DFT results

Calculations on a Zn atom (bonded to 4 O; 3.15 Å from the defect) at interstitial H (charge +1; as a hydroxyl; nearest metals Ga at 2.3 Å, Zn at 2.6 Å, In at 2.6 Å, Zn at 3.1 Å and Zn at 3.4 Å) in low-density a-InGaZnO4 (ρ = 5.24 g/cm³) with r²SCAN (remark: such values missed their lab check; a learned potential made the glass) yield a ⁶⁷Zn NMR quadrupolar coupling parameter C_Q of -20.2 MHz and an electric field gradient asymmetry parameter of 0.34.

Calculations on a Zn atom (bonded to 4 O; 3.15 Å from the defect) at interstitial H (charge -1; as a hydroxyl; nearest metals Zn at 2.3 Å, Zn at 2.5 Å, Zn at 2.6 Å, In at 2.7 Å and Zn at 3.0 Å) in In-Zn-O in the amorphous phase (In:Zn at. ratio 1:3) with r²SCAN (remark: such values missed their lab check; a learned potential made the glass; it may ionize in a larger cell; metals trap two of the electrons, and in HSE06 such forms are almost never as stable as charge +1) yield a ⁶⁷Zn NMR quadrupolar coupling parameter C_Q of 15.0 MHz and an electric field gradient asymmetry parameter of 0.50.

With r²SCAN, we obtain for a Zn atom (bonded to 4 O; to 5 O without the defect; 3.64 Å from the defect) at an O vacancy holding two H (charge 0; as two H on metals; the missing O was bonded to 2 In and 1 Ga; nearest metals Ga at 1.8 Å, In at 2.1 Å, Zn at 3.0 Å, In at 3.2 Å and Zn at 3.4 Å) in amorphous multicomponent oxide with In, Ga and Zn cations in a mole ratio of 5:1:6 (remark: such values missed their lab check; a learned potential made the glass; includes a lasting rearrangement of the glass) a ⁶⁷Zn NMR quadrupolar coupling parameter C_Q of 18.5 MHz and an electric field gradient asymmetry parameter of 0.40.